When an H that isn't a hydroxyl's at an O vacancy holding one H (charge 0; with one electron trapped on metals) in amorphous phase of InGaZnO4 (270 K/ps quench) is calculated with DFT-r2SCAN (remark: not checked against measurements; a learned potential made the glass; such forms are almost never the stable ones; some sites may ionize in a larger cell; some sites aren't minima in HSE06), the mean ¹H Fermi contact hyperfine coupling across 11 sites is 32 MHz, the lowest ¹H A_iso among 11 sites is 5 MHz, the maximum isotropic hfc constant for ¹H (11 sites) is 138 MHz and the spread (1 s.d.) of the isotropic hyperfine constant a_iso of ¹H among 11 sites is 39 MHz.